Computed values

r²SCAN+rVV10 run on F2 on the dehydroxylated, siloxane-bridged α-quartz SiO2(0001) surface, undissociated, 0.70 molecules/nm² finished: closest nonbonded contact between adsorbate F and surface O = 2.78 angstrom, maximum adsorption-induced F–F bond length change = 0.002 angstrom